DFT results

With r2SCAN, we obtain for CuMgRuSn in F$\bar{4}$3m, No. 216 a lowest ω$_{opt}$(Γ) (< 0 if imaginary) of 118.7 cm^-1, an electron-phonon interaction constant lambda of 0.441 and an electron mean free path λ (300 K) of 6.907 nm. Calculations on Na$_2$O$_6$TeTi in R$\bar{3}$, No. 148 with PBEsol yield a lowest ω$_{opt}$(Γ) (< 0 if imaginary) of 74.41 cm^-1, an ε$_∞$ (isotropic average) of 5.215, a directionally averaged long-wavelength refractive index of 2.284 and a n$_e$ − n$_o$ of 0.018. With PBEsol, we obtain for Al$_3$N$_4$Sc in Amm2, No. 38 (pressure: 5 GPa) a lowest ω$_{opt}$(Γ) (< 0 if imaginary) of 168.9 cm^-1, a direction-averaged lattice contribution to the thermal conductivity at 300 K of 84.39 W m⁻¹ K⁻¹ and a mean phonon thermal conductivity κ$_{ph}$ at 300 K, excluding phonon-isotope scattering of 84.46 W m⁻¹ K⁻¹. Calculations on BaLi$_2$Na$_2$P$_2$ in R$\bar{3}$m, No. 166 with PBEsol yield a lowest ω$_{opt}$(Γ) (< 0 if imaginary) of 82.33 cm^-1. With HSE06, we obtain for In$_2$O$_3$ in P6$_3$/mmc, No. 194 (pressure: 2 GPa) a lowest ω$_{opt}$(Γ) (< 0 if imaginary) of 69.57 cm^-1. Calculations on Ti4NiCu in P4/mmm with PBEsol yield a lowest ω$_{opt}$(Γ) (< 0 if imaginary) of 112.7 cm^-1. Calculations on CuTiW in P4/nmm, No. 129 with PBEsol yield a lowest ω$_{opt}$(Γ) (< 0 if imaginary) of 110.8 cm^-1, a ρ$_{ab}$ (phonon-limited, 300 K) of 11.08 μΩ·cm, an e-ph resistivity at 300 K (I ∥ c) of 20.44 μΩ·cm, an electron-phonon interaction constant lambda of 0.256 and an electron mean free path λ (300 K) of 9.868 nm. Calculations on CHfN$_3$Nb$_3$ in P4mm, No. 99 with MACE-MPA-0 (machine-learned potential) yield a lowest ω$_{opt}$(Γ) (< 0 if imaginary) of 61.99 cm^-1. With PET-OMat-S (machine-learned potential), we obtain for RuTa$_2$W$_4$ in R$\bar{3}$m, No. 166 a lowest ω$_{opt}$(Γ) (< 0 if imaginary) of 124.1 cm^-1. Calculations on BCaLiN$_2$ in I$\bar{4}$m2, No. 119 with PET-OMAD-S (machine-learned potential) yield a lowest ω$_{opt}$(Γ) (< 0 if imaginary) of 112.1 cm^-1. With SevenNet-l3i5 (machine-learned potential), we obtain for SrGaP in P4/nmm a lowest ω$_{opt}$(Γ) (< 0 if imaginary) of -51.62 cm^-1. With PET-OMAD-S (machine-learned potential), we obtain for MgPd$_2$Pt in P4/mmm, No. 123 a lowest ω$_{opt}$(Γ) (< 0 if imaginary) of 137.2 cm^-1. Calculations on AlCu in Pm$\bar{3}$m, No. 221 ((001)-plane biaxial strain: +2.4%, cell clamped out of plane) with BEEF-vdW yield a lowest ω$_{opt}$(Γ) (< 0 if imaginary) of 213.9 cm^-1. Calculations on Al$_4$NiPdRu$_4$ in Amm2, No. 38 with MACE-MPA-0 (machine-learned potential) yield a lowest ω$_{opt}$(Γ) (< 0 if imaginary) of 43.64 cm^-1. Calculations on GeMgN$_2$ in R$\bar{3}$m, No. 166 with PET-OMAD-S (machine-learned potential) yield a lowest ω$_{opt}$(Γ) (< 0 if imaginary) of 212.7 cm^-1, a direction-averaged lattice contribution to the thermal conductivity at 300 K of 20.06 W m⁻¹ K⁻¹, a lattice thermal conductivity perpendicular to the c axis at 300 K of 22.19 W m⁻¹ K⁻¹, a lattice thermal conductivity in the c direction at 300 K of 15.79 W m⁻¹ K⁻¹ and a mean phonon thermal conductivity κ$_{ph}$ at 300 K, excluding phonon-isotope scattering of 21.23 W m⁻¹ K⁻¹. Calculations on HfSe$_2$ in R$\bar{3}$m, No. 166 (pressure: 2 GPa) with rev-vdW-DF2 yield a lowest ω$_{opt}$(Γ) (< 0 if imaginary) of 100.1 cm^-1.